r2SCAN with spin–orbit coupling + Boltzmann transport with a constant mean free path gives NiLuC2 in Amm2 (crystal structure from r²SCAN, cell edges a, b, c in order of increasing length) (remark: not checked against measurements; the lattice has imaginary phonons at 295 K in one or more functionals) a transverse orbital magnetoresistance Δρ/ρ (averaged over three axes, with field times mean free path at 100 T nm) of 0.44 %, a transverse orbital magnetoresistance Δρ/ρ (averaged over three axes, with field times mean free path at 1000 T nm) of 20 %, a longitudinal orbital magnetoresistance Δρ/ρ (averaged over three axes, with field times mean free path at 100 T nm) of 0.19 % and a longitudinal orbital magnetoresistance Δρ/ρ (averaged over three axes, with field times mean free path at 1000 T nm) of 11 %.